Co4NiNb (space group F-43m), in the unit cell of NbRhCo4 by HSE → calculated VBM–CBM gap 0.0 eV